Computed values

crystal; space group; case; method; remark; result
TiCoAl5; P4/mmm, #123; -; r2SCAN meta-GGA; -; density of states N(E) averaged over approximately E_F ± 0.2 eV 0.355 states/eV per atom
Ca2Ni3P4; P-4m2, #115; -; DFT-LDA; -; density of states N(E) averaged over approximately E_F ± 0.2 eV 0.426 states/eV per atom
Zr2RuIn; P4/mmm, #123; pressure: 4 GPa; r2SCAN meta-GGA; -; "density of states N(E) averaged over approximately E_F ± 0.2 eV 0.738 states/eV per atom; mean Fermi velocity ⟨v_F⟩ 2.973 10⁵ m/s"
Sn2PbSi; P-6m2; -3% uniaxial strain along [0001]; r2SCAN+SOC; doubtful; density of states N(E) averaged over approximately E_F ± 0.2 eV 0.129 states/eV per atom
A15 Ta3Au; -; -; r2SCAN+SOC; -; density of states N(E) averaged over approximately E_F ± 0.2 eV 1.288 states/eV per atom
Y2SnC; R-3m, #166; -; r2SCAN meta-GGA; -; "density of states N(E) averaged over approximately E_F ± 0.2 eV 0.277 states/eV per atom; mean Fermi velocity ⟨v_F⟩ 6.556 10⁵ m/s"
Cu2PdZn4; I4/mmm, #139; using the Ir2PdZn4 cell parameters; r2SCAN+SOC; -; density of states N(E) averaged over approximately E_F ± 0.2 eV 0.360 states/eV per atom
SrPb2Bi; P4/mmm, #123; (110) plane strained biaxially by +1.6%; vdW-DF-C09; doubtful; density of states N(E) averaged over approximately E_F ± 0.2 eV 0.565 states/eV per atom
TaMoCo6; P-6m2, #187; using the TaMoRh6 cell parameters; SCAN; doubtful; "density of states N(E) averaged over approximately E_F ± 0.2 eV 0.974 states/eV per atom; spin polarisation near the Fermi level -13.22 %; maximum atom-resolved spin moment 1.254 Bohr magnetons"
Ag2CuSbTe4; I-42m, #121; -; GGA-PBEsol; -; density of states N(E) averaged over approximately E_F ± 0.2 eV 0.447 states/eV per atom
CaAlSb; I4/mmm, #139; using the CaMgSb cell parameters; GGA-PBEsol; -; density of states N(E) averaged over approximately E_F ± 0.2 eV 0.528 states/eV per atom
VWCo2Sb2; P-4m2, #115; -; HSE06 hybrid DFT; -; "density of states N(E) averaged over approximately E_F ± 0.2 eV 0.172 states/eV per atom; spin polarisation near the Fermi level 93.60 %; maximum atom-resolved spin moment 2.403 Bohr magnetons"
CaRhSi; P4/nmm, #129; -; GGA-PBEsol; -; "density of states N(E) averaged over approximately E_F ± 0.2 eV 0.476 states/eV per atom; arithmetic mean of the Voigt and Reuss shear moduli 51.86 GPa; E_Hill 127.1 GPa; C11 178.6 GPa; C12 71.70 GPa; C13 46.21 GPa"
1T-SiTe2; -; uniaxial strain ε = -1% along [11-20]; BEEF-vdW; -; "density of states N(E) averaged over approximately E_F ± 0.2 eV 0.467 states/eV per atom; mean Fermi velocity ⟨v_F⟩ 5.147 10⁵ m/s; E(ε) − E(0) 0.334 meV/atom; σ (uniaxial, tension positive) -0.426 GPa"
V3Fe; Pm-3n, #223; (001) plane strained biaxially by -1.5%; GGA-PBEsol; -; "density of states N(E) averaged over approximately E_F ± 0.2 eV 0.780 states/eV per atom; E(ε) − E(0) 8.723 meV/atom; mean in-plane normal stress in the tension-positive convention -7.917 GPa"
In4AuSb5; Imm2, #44; -; r2SCAN+SOC; -; density of states N(E) averaged over approximately E_F ± 0.2 eV 0.445 states/eV per atom
SrMgZn2Ge2; P-3m1, #164; -; HSE06 hybrid DFT; -; "density of states N(E) averaged over approximately E_F ± 0.2 eV 0.106 states/eV per atom; arithmetic mean of the Voigt and Reuss shear moduli 25.34 GPa; E_Hill 65.60 GPa; C11 125.8 GPa; C12 51.45 GPa; C13 27.42 GPa"
Mg2Ge; P4/nmm; -; AM05; -; density of states N(E) averaged over approximately E_F ± 0.2 eV 0.278 states/eV per atom
Y2TiNbSi2; P-4m2; -; GGA-PBEsol; doubtful: two programs disagree under PBEsol; "density of states N(E) averaged over approximately E_F ± 0.2 eV 0.883 states/eV per atom; polarization-averaged intraband plasma energy 2.591 eV; intraband plasma frequency ω_p (E ∥ ab) 2.804 eV; direction-averaged ρλ 19.43 10⁻¹⁶ Ω m²; ρλ figure of merit for basal-plane transport 15.92 10⁻¹⁶ Ω m²; ρ × λ parallel to the c axis 34.76 10⁻¹⁶ Ω m²"
V5Sn; Cmmm, #65; -; WC; -; density of states N(E) averaged over approximately E_F ± 0.2 eV 0.950 states/eV per atom
ScAl2; P6/mmm, #191; -; r2SCAN-L; -; "density of states N(E) averaged over approximately E_F ± 0.2 eV 0.371 states/eV per atom; mean Fermi velocity ⟨v_F⟩ 5.746 10⁵ m/s"
C15 ZrCr2; Fd-3m, #227; -; r2SCAN meta-GGA; -; "density of states N(E) averaged over approximately E_F ± 0.2 eV 0.615 states/eV per atom; arithmetic mean of the Voigt and Reuss shear moduli 51.33 GPa; E_Hill 141.4 GPa; C11 254.5 GPa; C12 161.1 GPa; C44 54.65 GPa"
ZrNbRu2; P4/mmm, #123; -; GGA-PBEsol; -; "density of states N(E) averaged over approximately E_F ± 0.2 eV 0.948 states/eV per atom; mean Fermi velocity ⟨v_F⟩ 2.906 10⁵ m/s"
Hf2VNbN4; P3m1, #156; using the Hf2TaNbN4 cell parameters; r2SCAN+rVV10; -; density of states N(E) averaged over approximately E_F ± 0.2 eV 0.330 states/eV per atom